Calculated properties

## Ni3Co (R-3m, rhombohedral)
DFT (r2SCAN) results
volume: 11 Å³ per atom